DFT results

| Crystal | Space group | Case | Functional | Remark | Result | lab value |
|---|---|---|---|---|---|---|
| LaAuSb2 | P4/nmm | - | r2SCAN meta-GGA | - | electronic DOS in a window of about ±0.2 eV centered on the Fermi energy 0.248 states/eV per atom | - |
| CaGa2O4 | Cmcm | on the lattice of CaIn2O4 | r2SCAN meta-GGA | - | lowest Γ-point phonon frequency excluding acoustic modes (imaginary reported as negative) -271.5 cm^-1; mean electronic dielectric constant ε_∞ 4.546; mean long-wavelength refractive index 2.132 | unstrained CaGa2O4 (phase not stated): refractive index = 1.751 (at 589 nm, least principal value) |
| La2Ni2Al | Immm | - | HSE06 hybrid DFT | - | V/N 21 A^3/atom | - |
| F | P63/m | at 1 GPa | DFT-LDA | - | lowest Γ-point phonon frequency excluding acoustic modes (imaginary reported as negative) -132.3 cm^-1 | - |
| tetragonal ZnIn2SnSb4 | No. 121 | - | DFT (PBEsol) | - | formation energy per atom 0.0 eV atom⁻¹ | - |
| hexagonal WMoS2Se2 | No. 187 | - | GFN1-xTB (tight binding) | doubtful: it relaxed to a cell whose proportions differ from the given one's by over 8% | V/N 18 A^3/atom | - |
| tetragonal SrCaSi | No. 131 | - | HLE17 | doubtful | average electron effective mass 0.72 m_0 | - |
| monoclinic Cs2HOCl | No. 11 | lattice parameters set to Rb2HOCl values | HSE06 hybrid DFT | - | computed electronic band gap 5.6 eV | - |